Computed values

r²SCAN on HSE06 geometries predicts that calcium incorporated on the hafnium sublattice adjacent to nitrogen incorporated on the oxygen sublattice in monoclinic HfO2 (P21/c) (charge -2, spin 1/2, on the O site with 4 Hf at a mean 2.20 Å, about C1 symmetry, nucleus: O with 3 Hf at 2.11 to 2.16 Å and 1 Ca at 2.28 Å, 2.76 Å from the atom with the most spin) (remark: in a test radical the isotropic part was over 25% off the all-electron value) has an isotropic hyperfine interaction with the oxygen-17 nucleus of -10.1 MHz and an A_dip(¹⁷O) (A∥ = A_iso + 2A_dip) of -4.20 MHz.